Simulation summary

Bi2MnO3F3 (Pc)
functional: r²SCAN+rVV10
calculated Eg: 1.2 eV

NaMnN2 (I-42d)
functional: HSE
calculated Eg: 0.0 eV

CsScS2 (I-42d)
functional: HSE
calculated Eg: 4.0 eV

Nb2CrAu2 (I4/mmm)
functional: r²SCAN
calculated Eg: 0.0 eV

YbNi2H7 (C2/m)
functional: r²SCAN
calculated Eg: 0.0 eV

antifluorite lithium selenide
functional: r²SCANh
calculated Eg: 4.0 eV

NaLa2NiO6 (R-3)
functional: r²SCAN+U
calculated Eg: 0.0 eV

K3NaS2 (P4_2/mcm)
functional: HSEsol
calculated Eg: 3.2 eV

beryllium azide (Be(N3)2) (I-42d)
functional: HSE
calculated Eg: 5.8 eV

KNi3P2 (P-3m1)
functional: DFT-LDA
calculated Eg: 0.0 eV

YCuCdTe3 (R3m)
functional: HSE
calculated Eg: 1.2 eV

L12 Fe3Ge
functional: r²SCAN
calculated Eg: 0.0 eV